Relaxed structures from a DFT study of C on Si's site near the interface of SiO2 on 4H-SiC(1-100)

They can include metastable forms and reference structures, such as a clean host or a free molecule. Learned potentials proposed many of the starting structures, and made any amorphous part.

A periodic cell (C161H8O138Si223, charge -2), relaxed in HSE06:
530
Lattice="12.3112 10.0772 0 -12.3112 10.0772 0 -0.1149 0.7693 25.09" pbc="T T T"
Si -4.683 5.166 0.195
Si 4.583 5.192 0.219
C 7.748 7.02 0.244
C -4.548 7.069 0.197
C 4.635 7.146 0.193
C -7.703 7.163 0.168
H -9.257 10.038 0.166
H 3.047 10.017 0.19
Si -4.73 15.158 0.239
Si 4.529 15.344 0.195
Si 1.508 5.284 0.325
C 1.496 7.178 0.261
Si 1.479 15.367 0.339
C 1.498 17.258 0.262
Si -1.55 5.146 0.374
C -1.571 7.042 0.382
Si -1.577 15.211 0.382
C -1.568 17.105 0.39
Si -6.143 7.812 1.03
Si 3.142 2.783 1.116
C -3.152 4.537 1.139
Si 3.075 7.739 1.148
Si 6.172 7.736 1.108
Si -9.231 7.78 1.136
C -6.146 9.68 1.093
Si 3.017 12.853 1.14
C 6.082 14.64 1.059
Si 0.038 2.645 1.173
Si -3.106 2.691 1.241
C 0.008 4.533 1.185
C 3.052 4.674 1.203
Si 9.208 7.732 1.221
Si -3.108 7.784 1.2
Si -0.028 7.76 1.197
C -0.083 9.639 1.215
C 3.051 9.617 1.213
C 6.179 9.636 1.192
C 9.203 9.638 1.203
C -9.232 9.657 1.196
C -3.138 9.682 1.194
Si -0.051 12.72 1.18
Si -3.226 12.774 1.229
Si 6.105 12.755 1.151
C -6.227 14.514 1.155
C -3.163 14.615 1.159
C -0.014 14.609 1.194
C 3.034 14.743 1.2
Si -0.025 17.834 1.198
C -0.056 19.713 1.214
C -6.217 13.08 1.893
C 1.6 2.09 2.037
Si -10.774 10.279 2.046
Si -4.713 10.34 2.042
Si 4.6 10.268 2.038
Si -7.645 10.361 1.964
C 1.514 12.158 2.043
C 4.552 12.171 2.013
C -7.587 12.277 1.977
C -1.538 2.078 2.079
Si -1.612 10.272 2.103
Si 1.498 10.263 2.051
Si 7.676 10.256 2.11
Si 10.741 10.258 2.108
C -1.622 12.161 2.083
C 7.647 12.156 2.078
C -4.835 12.257 2.053
C -6.156 7.129 2.84
Si 6.115 5.115 2.907
Si -6.194 5.23 2.871
Si -3.126 5.22 2.917
C -3.102 7.116 2.949
C 3.059 7.14 2.937
C 6.156 7.095 2.897
Si -3.134 15.287 2.939
C 3.063 17.223 2.923
Si -0.015 5.2 2.955
Si 3.059 5.25 2.963
C -0.022 7.102 2.955
Si -0.028 15.278 2.961
Si 3.051 15.335 2.955
C -3.097 17.186 2.974
C -0.019 17.179 2.958
Si -1.552 2.706 3.835
Si 1.555 2.709 3.817
C -4.663 4.598 3.801
C -1.578 4.594 3.817
Si -1.564 7.74 3.835
Si 1.52 7.747 3.829
Si 4.621 7.739 3.795
Si 7.659 7.724 3.826
Si -7.694 7.783 3.765
Si -4.649 7.765 3.793
C -10.793 9.641 3.826
C 1.501 9.636 3.832
C 4.599 9.638 3.82
C -7.7 9.669 3.777
C -4.65 9.652 3.821
Si -7.652 12.837 3.761
Si -4.714 12.821 3.813
Si -1.593 12.782 3.84
Si 1.509 12.784 3.82
Si 4.575 12.789 3.798
Si 7.66 12.787 3.83
C -1.577 14.671 3.83
C 1.517 14.676 3.849
C 4.593 14.682 3.805
Si -1.559 17.81 3.846
Si 1.524 17.833 3.825
C 1.517 4.6 3.85
C 4.566 4.632 3.852
C -1.579 9.626 3.861
C 7.679 9.623 3.866
C 10.749 9.623 3.866
C -4.639 14.696 3.853
Si -0.013 0.191 4.718
C -0.011 2.087 4.708
Si -9.236 10.288 4.682
Si -6.184 10.282 4.701
Si -3.122 10.28 4.719
Si -0.036 10.266 4.719
Si 3.051 10.262 4.7
Si 6.13 10.264 4.711
Si 9.213 10.261 4.737
C -9.234 12.173 4.7
C -6.192 12.158 4.733
C -3.124 12.168 4.723
C -0.035 12.163 4.71
C 3.046 12.161 4.701
C 6.118 12.161 4.691
C 9.211 12.161 4.717
Si -4.649 5.238 5.576
Si -1.57 5.23 5.591
Si 1.514 5.228 5.617
Si 4.587 5.238 5.599
C -7.708 7.136 5.562
C -4.642 7.13 5.579
C -1.564 7.12 5.611
C 1.514 7.125 5.616
C 4.6 7.134 5.596
C 7.672 7.128 5.614
Si -4.645 15.313 5.604
Si -1.575 15.305 5.601
Si 1.508 15.309 5.616
Si 4.593 15.316 5.574
C -1.561 17.197 5.621
C 1.517 17.203 5.611
Si -3.096 2.712 6.484
Si -0.025 2.711 6.476
C -3.105 4.601 6.477
C -0.041 4.601 6.498
C 3.052 4.602 6.511
Si -0.03 7.747 6.498
Si 3.061 7.747 6.486
Si -9.245 7.753 6.471
Si -6.175 7.755 6.462
Si -3.105 7.753 6.479
Si 6.136 7.751 6.481
C -9.255 9.639 6.471
C -6.178 9.634 6.479
C -3.102 9.639 6.497
C -0.032 9.635 6.498
C 3.046 9.637 6.485
C 6.134 9.64 6.488
C 9.22 9.638 6.51
Si -9.257 12.786 6.457
Si -6.185 12.787 6.466
Si -3.107 12.786 6.484
Si -0.039 12.788 6.478
Si 3.043 12.788 6.465
Si 6.127 12.788 6.452
C -6.189 14.678 6.483
C -3.101 14.678 6.5
C -0.04 14.678 6.501
C 3.057 14.679 6.492
C 6.123 14.677 6.46
Si -3.1 17.826 6.496
Si -0.026 17.825 6.5
C -0.022 19.713 6.498
Si -7.717 10.267 7.345
C -7.721 12.161 7.336
C 4.59 12.161 7.322
C 7.667 12.164 7.348
C -1.555 2.094 7.392
C 1.503 2.085 7.356
Si -10.794 10.269 7.363
Si -4.641 10.271 7.362
Si -1.565 10.273 7.386
Si 1.504 10.267 7.369
Si 4.59 10.265 7.35
Si 7.676 10.27 7.367
Si 10.759 10.272 7.39
C -4.645 12.163 7.364
C -1.561 12.171 7.398
C 1.496 12.162 7.354
C -6.165 7.121 8.237
Si -6.188 15.307 8.238
Si 6.124 15.308 8.223
Si -3.102 5.235 8.252
Si -0.049 5.229 8.275
Si 3.053 5.226 8.284
C -3.101 7.127 8.261
C -0.039 7.123 8.288
C 3.06 7.122 8.278
C 6.145 7.123 8.255
Si -3.099 15.309 8.266
Si -0.049 15.307 8.278
Si 3.056 15.306 8.273
C -3.097 17.203 8.276
C -0.035 17.2 8.289
C 3.065 17.2 8.264
Si 1.489 2.701 9.117
C -4.654 4.6 9.089
Si -7.687 7.738 9.131
Si 4.622 7.736 9.142
Si -4.636 7.754 9.14
C -10.806 9.634 9.15
C -7.713 9.62 9.117
C -4.63 9.638 9.14
C 4.596 9.621 9.12
C 7.684 9.639 9.143
Si -7.718 12.787 9.076
Si -4.645 12.79 9.118
Si 1.486 12.779 9.117
Si 4.594 12.787 9.069
Si 7.666 12.79 9.11
C -4.653 14.678 9.103
C 1.491 14.669 9.146
Si 1.517 17.825 9.145
Si -1.557 2.718 9.175
C -1.585 4.61 9.207
C 1.486 4.592 9.152
C 4.608 4.599 9.174
Si 1.511 7.746 9.15
Si -1.583 7.753 9.175
Si 7.677 7.753 9.15
C -1.556 9.642 9.171
C 1.499 9.634 9.153
C 10.761 9.643 9.173
Si -1.559 12.794 9.179
C -1.58 14.687 9.216
C 4.61 14.675 9.16
Si -1.577 17.83 9.181
C -9.259 12.127 9.909
C 3.053 12.127 9.902
C 6.111 12.151 9.947
Si -9.248 10.231 9.998
Si 3.059 10.23 9.999
Si -6.181 10.269 9.982
Si -3.095 10.279 10.037
Si 6.13 10.268 9.983
Si 9.22 10.279 10.037
C -6.201 12.152 9.956
C -3.113 12.162 10.02
C 9.197 12.162 10.012
C -0.014 2.101 10.102
Si -0.025 10.274 10.077
C -0.013 12.178 10.104
Si -0.019 20.351 10.076
Si -4.663 5.239 10.831
Si -4.661 15.315 10.841
Si 1.478 5.237 10.912
C -7.644 7.117 10.921
C -4.631 7.138 10.928
C 1.515 7.129 10.931
C 4.666 7.118 10.931
C 7.682 7.138 10.937
Si 1.482 15.315 10.908
C 1.52 17.206 10.926
Si 4.647 5.223 10.975
Si -1.597 5.26 11.008
C -1.604 7.154 10.986
Si -1.594 15.337 11.016
Si 4.649 15.301 10.966
C -1.599 17.232 10.992
Si -9.277 12.779 11.6
Si 3.035 12.779 11.595
C 3.031 4.59 11.737
Si -6.243 12.757 11.702
Si 6.069 12.757 11.695
C 3.034 14.666 11.731
C -3.194 4.568 11.774
Si 3.108 7.698 11.767
Si -6.135 7.809 11.819
Si -0.035 7.762 11.803
Si 6.176 7.809 11.825
C -9.235 9.571 11.784
C 3.074 9.571 11.786
C -6.172 9.683 11.751
C -3.09 9.7 11.83
C 6.139 9.684 11.752
C 9.223 9.701 11.829
Si -3.101 12.767 11.786
Si 9.209 12.767 11.779
C -3.191 14.646 11.784
C 6.207 14.629 11.842
Si -0.029 17.841 11.802
Si 3.112 17.776 11.761
Si -0.014 2.753 11.912
C -0.051 4.65 11.922
Si -3.139 7.824 11.862
C -0.02 9.627 11.88
Si -0.013 12.831 11.914
C -6.104 14.63 11.851
C -0.045 14.728 11.924
Si -3.136 17.902 11.866
C -0.016 19.705 11.878
C 1.613 2.054 12.644
Si -7.719 10.284 12.637
Si 4.592 10.284 12.635
C 1.615 12.131 12.642
C -7.798 12.174 12.582
C -4.708 12.202 12.628
C 4.515 12.173 12.575
C 7.603 12.203 12.622
C -1.577 2.09 12.704
Si -10.739 10.226 12.678
Si 1.57 10.224 12.679
Si -4.663 10.336 12.658
Si 7.65 10.337 12.657
C -1.575 12.167 12.708
Si -1.551 10.295 12.783
Si 10.763 10.295 12.781
O -3.619 4.945 13.128
O -3.617 15.021 13.139
O 3.275 6.926 13.222
O 3.284 17.001 13.214
O -0.089 7.098 13.304
O -0.073 17.179 13.303
Si 2.98 5.337 13.436
O -5.926 7.509 13.45
Si 2.987 15.414 13.43
O 6.386 7.514 13.456
O -3.342 7.572 13.495
Si -5.158 14.523 13.507
Si 7.151 14.526 13.5
O -3.339 17.652 13.499
Si 0.073 5.504 13.607
Si 0.083 15.585 13.608
H -1.644 2.48 13.727
H -1.639 12.556 13.732
O 2.117 2.529 13.926
O 2.121 12.606 13.922
O -4.995 12.913 13.868
O 7.314 12.916 13.86
H -7.679 9.834 14.043
H 4.631 9.837 14.042
Si -8.555 12.86 14.111
Si 3.76 12.859 14.105
O 1.556 5.253 14.181
O -10.578 9.724 14.212
O -4.702 9.731 14.174
O 1.731 9.72 14.213
O 7.612 9.735 14.174
O 1.566 15.329 14.18
O 3.989 4.407 14.316
Si -4.655 8.105 14.321
Si 7.659 8.108 14.324
O 3.996 14.482 14.309
O -1.493 9.836 14.36
O 10.822 9.835 14.358
O -5.685 5.118 14.838
O -0.921 5.082 14.809
O -5.686 15.193 14.843
O -0.912 15.172 14.812
O -8.127 12.166 15.479
O 4.187 12.166 15.474
O 2.791 7.742 15.739
Si 1.763 9.002 15.656
O 2.798 17.821 15.727
Si 1.768 19.08 15.652
O -4.655 7.83 15.915
O 7.661 7.832 15.917
O 0.236 8.53 15.949
Si -1.127 9.416 15.885
O 0.242 18.605 15.946
Si -1.121 19.49 15.882
Si -0.966 4.672 16.373
O -1.271 13.165 16.443
Si -0.964 14.752 16.372
Si -6.206 15.235 16.367
Si 6.107 15.236 16.363
O -1.282 3.088 16.461
O -7.237 6.406 16.459
O 5.074 6.407 16.453
O -2.356 8.682 16.602
O -2.346 18.752 16.601
O -10.021 10.092 16.743
O 2.289 10.093 16.745
Si -8.329 7.523 16.825
Si 3.987 7.525 16.826
O -0.791 10.693 16.794
O 11.522 10.693 16.79
Si -8.112 12.912 16.914
Si 4.199 12.913 16.908
O -6.824 13.859 16.948
O 5.487 13.86 16.944
O 2.961 3.851 17.114
O 0.458 4.919 17.139
O -2.177 5.432 17.103
O -7.685 9.017 17.085
O 4.629 9.021 17.077
O 2.96 13.927 17.11
O 0.457 14.996 17.148
O -2.179 15.502 17.103
O -4.878 5.258 17.228
Si -3.807 8.348 17.237
Si 8.515 8.344 17.236
O -4.883 15.343 17.232
Si -0.604 2.025 17.475
Si -0.606 12.107 17.47
O 0.944 2.418 17.711
Si -8.715 10.14 17.715
Si 3.599 10.142 17.71
O 0.943 12.494 17.715
Si 1.536 3.92 17.851
O -8.122 11.637 17.917
O 4.191 11.639 17.913
Si 1.537 13.995 17.852
Si -3.517 5.516 18.006
O -4.54 9.618 17.978
O 7.79 9.622 17.972
Si -3.518 15.587 18.009
O 3.256 7.11 18.212
O 3.23 17.185 18.201
O -3.638 7.126 18.322
O -3.632 17.2 18.324
O -1.259 2.119 18.936
O -1.272 12.219 18.925
O -3.453 4.347 19.143
O -3.459 14.413 19.138
O -9.117 9.589 19.183
O 3.207 9.594 19.182
O 1.8 4.327 19.384
O 1.811 14.395 19.388
Si -8.98 8.008 19.55
Si -4.312 10.178 19.525
Si 8.011 10.183 19.517
Si 3.341 8.015 19.558
O -2.737 9.773 19.642
O 9.579 9.774 19.657
O -4.44 11.839 19.793
O 7.88 11.846 19.788
O -7.489 7.747 20.096
O 4.817 7.76 20.143
Si -3.781 13.311 20.326
Si 8.547 13.312 20.319
O -0.607 8.166 20.357
O -0.622 18.241 20.372
Si -1.028 2.156 20.541
O 2.084 7.623 20.459
O -5.317 9.277 20.482
O 6.999 9.295 20.472
Si -1.042 12.239 20.53
O 2.076 17.695 20.462
Si -1.641 9.369 20.758
Si -1.654 19.443 20.787
Si 1.21 4.343 20.892
Si 1.201 14.414 20.888
O 0.192 3.089 21.018
O -0.784 10.722 21.037
O 0.183 13.166 21.013
O -2.409 2.79 21.082
O 0.401 5.748 21.061
Si 0.621 7.355 21.084
Si -6.214 8.009 21.06
Si 6.1 8.044 21.083
O 11.517 10.718 21.068
O -2.419 12.865 21.081
O 0.398 15.819 21.055
Si 0.611 17.427 21.085
O -5.358 6.631 21.195
O 6.92 6.656 21.257
O 7.783 14.236 21.443
O -4.539 14.253 21.43
O 2.436 4.154 21.952
O -2.62 8.954 21.957
O 9.662 8.955 21.981
O 2.421 14.217 21.965
Si -4.507 5.633 22.166
Si -4.532 15.701 22.195
O -3.069 6.413 22.345
O -3.09 16.49 22.353
O -6.877 8.154 22.511
O 5.471 8.329 22.53
O 0.642 7.916 22.581
O 0.612 17.966 22.59
Si -2.933 7.873 23.082
O -9.38 8.898 23.121
Si -2.962 17.938 23.104
O 2.949 8.966 23.167
Si 2.765 4.507 23.508
Si 2.733 14.58 23.517
Si -7.829 8.847 23.605
O -4.99 5.461 23.715
Si 1.414 8.794 23.679
Si 4.489 8.892 23.66
O -11.539 10.285 23.702
O -7.284 10.345 23.666
O 0.763 10.301 23.715
O -4.993 15.535 23.737
Si 1.412 18.85 23.666
O 4.095 5.427 23.772
O 4.992 10.456 23.773
O -4.639 10.924 23.841
O 4.088 15.476 23.776
O 1.475 5.435 23.909
O -4.312 8.196 23.904
O -1.822 10.947 23.915
O 10.507 10.939 23.922
O 7.662 10.957 23.892
O 1.455 15.499 23.927
O 7.979 8.185 23.953
H -1.618 5.503 24.052
O -1.661 8.099 24.062
H -1.634 15.571 24.059
O -1.684 18.178 24.074
Si -6.185 11.305 24.426
O -6.52 12.798 24.387
Si -0.311 1.028 24.589
O 2.823 3.27 24.574
Si -0.344 11.111 24.589
Si 6.187 11.166 24.591
Si -3.271 11.295 24.599
Si 9.083 11.27 24.634
O 2.844 13.331 24.583
O -0.076 2.644 24.786
O -0.102 12.728 24.791
O 5.968 12.776 24.769
O -3.23 12.915 24.819
O 9.091 12.892 24.834
